{"formula": "Ce1 O2 S2 Zr1", "sg": "R3m", "case": "ultrathin sheet, layer number N = 1", "xc": "SCAN", "remark": "doubtful", "conduction band minimum below the vacuum level [eV]": 6.5}
{"formula": "ordered In0.5Ga0.5As0.5Sb0.5", "sg": "R3m", "case": "(11-20)-oriented surface, 8.8 Å thin film", "xc": "DFT-r2SCAN", "E_vac − E_VBM [eV]": 5.0}